Within r2SCAN+rVV10, the ligand transfer F* + TiCl4 → Cl* + TiFCl3, which hands Cl to a top Zr atom (originally bonded to 6 F) on amorphous ZrF4 (periodic surface cell, 1.39 nm² in area) (remark: one site of one small amorphous model) is found to have a r(Cl-Zr) at the TS, bond formed of 2.40 angstrom, a r(Ti-F) at the TS, bond formed of 1.86 angstrom, an interatomic Ti-Cl distance in the activated complex (bond cleaved by the reaction) of 3.06 angstrom, an interatomic F-Zr distance in the activated complex (bond cleaved by the reaction) of 2.22 angstrom and a lower bound on the barrier's imaginary frequency along the reaction coordinate at the transition state of 31 cm-1.